Computed values

With DFT (PBEsol), we obtain for NbMnC (Pnc2, No. 30) (uniaxial strain ∥ [001]: +1.2%) a N(E) within ~0.4 eV of EF of 0.684 states/eV per atom, a DOS spin polarization near EF of 18.32 %, a largest on-site spin moment of 1.571 Bohr magnetons, an energy relative to the unstrained structure of 1.035 meV atom⁻¹ and a σ (uniaxial, tension positive) of 2.649 GPa.
With DFT (PBEsol), we obtain for Pd2Ge (Pnma, No. 62) a N(E) within ~0.4 eV of EF of 0.223 states/eV per atom.
Calculations on Co3Pd (Imm2, No. 44) (magnetic ordering: ferromagnetic) with TPSS yield a N(E) within ~0.4 eV of EF of 0.930 states/eV per atom, a DOS spin polarization near EF of -69.23 % and a largest on-site spin moment of 1.757 Bohr magnetons.
Calculations on Au3In5Sn3Sb (Amm2, No. 38) (-1.5% equibiaxial strain in (001)) with DFT (PBE) yield a N(E) within ~0.4 eV of EF of 0.415 states/eV per atom.
Calculations on TiMo2ReTe8 (P-6m2, No. 187) with optB88-vdW yield a N(E) within ~0.4 eV of EF of 0.415 states/eV per atom.
Calculations on Li2Sn5 (P4/mbm, No. 127) with AM05 (remark: doubtful: the k-mesh, or the interpolation on it, may be too coarse) yield a N(E) within ~0.4 eV of EF of 0.333 states/eV per atom.
Calculations on AgInPBr (P2/m, No. 10) (pressure: 1.5 GPa) with DFT (r2SCAN) yield a N(E) within ~0.4 eV of EF of 0.229 states/eV per atom.
Calculations on Sr3CdIrO6 (R-3c) (+1.6% biaxial strain in the (0001) plane, other dimensions held) with DFT-LDA (remark: doubtful) yield a N(E) within ~0.4 eV of EF of 0.364 states/eV per atom, a DOS spin polarization near EF of -31.25 % and an energy relative to the unstrained structure of 5.773 meV atom⁻¹.
With DFT (r2SCAN), we obtain for Sn3C2Ge (P3m1, No. 156) (pressure: 6 GPa) a N(E) within ~0.4 eV of EF of 0.158 states/eV per atom.
With DFT (PBE), we obtain for PtCu (C2/m, No. 12) (chemically ordered, R-3m) a N(E) within ~0.4 eV of EF of 0.480 states/eV per atom.
With AM05, we obtain for Ti4CoAl7 (Imm2, No. 44) a N(E) within ~0.4 eV of EF of 0.609 states/eV per atom.
With DFT (PBEsol), we obtain for LaIr3 (R-3m, No. 166) (-1.6% equibiaxial strain in (0001)) (remark: doubtful: the average over energy may be far from the value at the Fermi level itself, and can even change the other way) a N(E) within ~0.4 eV of EF of 0.860 states/eV per atom.
With DFT-LDA, we obtain for MnFe2Pd4Ni5 (Pmm2, No. 25) (+1% equibiaxial strain in (001)) a N(E) within ~0.4 eV of EF of 1.006 states/eV per atom, a DOS spin polarization near EF of -35.99 % and a largest on-site spin moment of 3.361 Bohr magnetons.
Calculations on PtPdAu2 (P2/m, No. 10) with DFT (PBE) (remark: doubtful) yield a N(E) within ~0.4 eV of EF of 0.630 states/eV per atom.
Calculations on W2MoReS8 (P3m1, No. 156) with DFT-LDA yield a N(E) within ~0.4 eV of EF of 0.317 states/eV per atom.
With DFT-LDA, we obtain for NbW3S8 (Cm, No. 8) (under uniaxial strain of -3% in the [010] direction, other dimensions fixed) a N(E) within ~0.4 eV of EF of 0.316 states/eV per atom.